Computed values

Within r2SCAN with HSE06 band edges, a Bi dopant on a Ga site (Bi_Ga) in GaN (gallium mononitride) (remark: further charges may be stable) is found to have a number of unpaired electrons in the +2 charge state of 0.00, a number of unpaired electrons in the +1 charge state of 1 and a number of unpaired electrons in the 0 charge state of 0.00.